DFT results

[M06-2X] Li2InAlS2Se2 (space group C2, monoclinic): calculated band gap = 5.86 eV
[HSE06] intermetallic Ta5Pt (space group P2/m, monoclinic): calculated band gap = 0.00 eV
[HSE06] Sc4Rh4Te3S (space group P-43m, cubic): calculated band gap = 0.63 eV
[HISS] MoPdGe (space group P-62m): calculated band gap = 0.00 eV